Computed values

- TaRbP2O8 (C2/m), F at the O position (site 2 of 3), 1 in 24: DFT (r2SCAN) net spin magnetisation per cell 1 μ_B, largest single-site spin moment (m_max) 0.203 μ_B